At the DFT-r2SCAN level, BaAu2Ga3 (space group P6/mmm) shows a states at Fermi level with spin-orbit coupling of 0.37 per eV per atom. According to DFT-r2SCAN, Ni2ZnSn (space group Fm-3m) has a states at Fermi level with spin-orbit coupling of 0.42 per eV per atom. According to DFT-r2SCAN, Au6InAl3 (space group P21/m) has a states at Fermi level with spin-orbit coupling of 0.28 per eV per atom. At the DFT-r2SCAN level, Fe2Ni3Ir2 (space group C2/m) shows a states at Fermi level with spin-orbit coupling of 0.88 per eV per atom and a cohesive energy with spin-orbit coupling of 5.16 eV/atom. At the r2SCAN+rVV10 level, Hf2VTe6 (space group C2/m) shows a states at Fermi level with spin-orbit coupling of 0.31 per eV per atom. According to DFT-r2SCAN, Zn2Sn (space group Imm2) has a states at Fermi level with spin-orbit coupling of 0.27 per eV per atom. According to DFT-r2SCAN, Ba2AuSi3 (space group Fmmm) has a states at Fermi level with spin-orbit coupling of 0.17 per eV per atom. According to DFT-r2SCAN, Y2TaPt9 (space group P4/mmm) has a states at Fermi level with spin-orbit coupling of 0.31 per eV per atom and a cohesive energy with spin-orbit coupling of 6.11 eV/atom. At the r2SCAN+rVV10 level, Bi2AsTe (space group R-3m) shows a states at Fermi level with spin-orbit coupling of 0.41 per eV per atom. According to DFT-r2SCAN, TaWMo (space group P3m1) has a states at Fermi level with spin-orbit coupling of 0.42 per eV per atom. At the DFT-r2SCAN level, Sc4InSbN2 (space group P-6m2) shows a states at Fermi level with spin-orbit coupling of 0.48 per eV per atom. At the DFT-r2SCAN level, ScHfSb2 (space group R-3m) shows a states at Fermi level with spin-orbit coupling of 0.51 per eV per atom. At the r2SCAN+U level, Na2TlNiO4 (space group P2/m) shows a states at Fermi level with spin-orbit coupling of 0.04 per eV per atom. At the r2SCAN+rVV10 level, Ba4IrSI2 (space group P2/m) shows a states at Fermi level with spin-orbit coupling of 0.47 per eV per atom. At the r2SCAN+rVV10 level, AgTe (space group C2/m) shows a states at Fermi level with spin-orbit coupling of 0.32 per eV per atom. According to r2SCAN+rVV10, Rb2YbCuCl6 (space group Fm-3m) has a states at Fermi level with spin-orbit coupling of 0.55 per eV per atom. According to DFT-r2SCAN, Sr2PdPt4Al3 (space group P-4m2) has a states at Fermi level with spin-orbit coupling of 0.44 per eV per atom. According to r2SCAN+rVV10, Rb3Cu2AuCl8 (space group P-3m1) has a states at Fermi level with spin-orbit coupling of 0.31 per eV per atom. According to r2SCAN+rVV10, Na2UZr2Se6 (space group C2/m) has a states at Fermi level with spin-orbit coupling of 0.34 per eV per atom. At the DFT-r2SCAN level, BaPt3Ga5 (space group Cmcm) shows a states at Fermi level with spin-orbit coupling of 0.37 per eV per atom. According to DFT-r2SCAN, Sc2HfIn (space group P21/m) has a states at Fermi level with spin-orbit coupling of 0.55 per eV per atom. At the DFT-r2SCAN level, Tl3AcOs2O9 (space group P-3m1) shows a states at Fermi level with spin-orbit coupling of 0.39 per eV per atom. At the DFT-r2SCAN level, TaNb2Ir (space group Ama2) shows a states at Fermi level with spin-orbit coupling of 0.46 per eV per atom and a cohesive energy with spin-orbit coupling of 7.18 eV/atom. According to DFT-r2SCAN, BaAuSi3 (space group I4mm) has a states at Fermi level with spin-orbit coupling of 0.23 per eV per atom. At the r2SCAN+rVV10 level, Ge3AsTe6 (space group P21/m) shows a states at Fermi level with spin-orbit coupling of 0.30 per eV per atom. At the DFT-r2SCAN level, Sr2CuPtO6 (space group P21/c) shows a states at Fermi level with spin-orbit coupling of 0.47 per eV per atom. At the DFT-r2SCAN level, Rh5Zn2SnB2 (space group P4/mbm) shows a states at Fermi level with spin-orbit coupling of 0.23 per eV per atom. At the r2SCAN+rVV10 level, CaLaBiO (space group P4/nmm) shows a states at Fermi level with spin-orbit coupling of 0.13 per eV per atom. According to DFT-r2SCAN, SrHfRh2 (space group P4/mmm) has a states at Fermi level with spin-orbit coupling of 0.35 per eV per atom. According to DFT-r2SCAN, Y6ZnSn2 (space group P-62m) has a states at Fermi level with spin-orbit coupling of 0.52 per eV per atom. At the r2SCAN+rVV10 level, CoBi2 (space group C2/m) shows a states at Fermi level with spin-orbit coupling of 0.60 per eV per atom. At the DFT-r2SCAN level, Ba8Au3In2 (space group Cmmm) shows a states at Fermi level with spin-orbit coupling of 0.86 per eV per atom.